First-principles data

gas-phase dissociative ionization e⁻ + MoO(OMe)2 → MoO(OMe) + OCH3⁺ (rearranged) + 2 e⁻
functional: CCSD(T)//ωB97X-D3(BJ)
remark: not checked against measurements; some of this molecule's thresholds have a large triples correction; a ground state's spin is unsure
thermochemical threshold E_th(0 K): 11.15 eV

amorphous 2:1:2 indium-gallium-zinc oxide, O atom (bonded to 1 In, 1 Ga and 1 Zn; 2.89 Å from the defect) at an O vacancy (charge 0; the missing O was bonded to 1 In, 1 Ga and 1 Zn; nearest metals Zn at 1.7 Å, In at 1.8 Å, Ga at 2.4 Å, Zn at 2.9 Å and In at 3.2 Å)
functional: r2SCAN meta-GGA
remark: such values missed their lab check; a learned potential made the glass
C_Q(¹⁷O): 4.67 MHz
η (EFG): 0.56

unsupported 6-cation-layer slab model of the rutile (P42/mnm) GeO2 (101) surface, (2×1) surface cell of 46 Å², 1 H2O adsorbed per side
functional: r2SCAN+rVV10
remark: not checked against measurements
average metal–oxygen bond distance for surface O bonded to 2 cations: 1.81 Å
Bader partial charge averaged over surface oxygen atoms bridging 2 cations: -1.23 e
average metal–oxygen bond distance for surface O bonded to 3 cations: 1.95 Å
Bader partial charge averaged over surface oxygen atoms bridging 3 cations: -1.26 e
average M–OH bond length for surface OH coordinated to 1 cation: 1.77 Å
average Bader charge of surface OH bonded to 1 cation: -0.59 e

amorphous HfO2 film on a monolayer of MoS2, Hf atom (bonded to 6 O at 1.98 to 2.28 Å; 2.7 Å from the defect's centre; 2.3 Å into the amorphous HfO2 from the interface) at interstitial H (charge +1; 0.2 Å into the amorphous HfO2 from the interface) in a stack
functional: HSE06 ΔSCF on HSE06+D3(BJ) geometries
remark: atoms' shifts narrowly missed their lab check; one small model of the interface; the frozen core made Hf's shifts 21% too large in test molecules
Hf 4f core-level shift with respect to the mean binding energy in the interior of a-HfO2 without the defect: 0.41 eV

Nb [Im-3m], suspended (110)-oriented film, 1.41 nm in thickness,, 6-layer slab at 300 K, current in the [1-1-1] direction, from site projections within atomic spheres
functional: r2SCAN meta-GGA
layer-resolved ballistic conductance fraction (layer 1 from the top): 18.3 %
layer-resolved ballistic conductance fraction (layer 2 from the top): 14.0 %
layer-resolved ballistic conductance fraction (layer 3 from the top): 17.7 %

La,Ce-codoped polar orthorhombic (Pca2_1) ZrO2 with La on 6.25% and Ce on 3.12% of the cation sites and compensating vacancies on 1.56% of the O sites, zero external stress, random alloy modelled by one Zr29La2CeO63 SQS
functional: r2SCAN+rVV10
mean Z* of La: 4.31 e
mean Z* of Zr: 5.37 e
mean Z* of Ce: 5.48 e
mean Z* of O: -2.70 e

gas-phase dissociative ionization e⁻ + Te(iPr)Cl → TeCl + iPr⁺ + 2 e⁻
functional: ωB97M-V//ωB97X-D3(BJ)
remark: not checked against measurements
thermochemical threshold E_th(0 K): 9.32 eV

AlF3(s) [R-3c], etch reaction AlF3(s) + HNMe2(g) → AlF2(NMe2)(g) + HF(g)
functional: r2SCAN+rVV10
total reaction energy per atom removed: 4.32 eV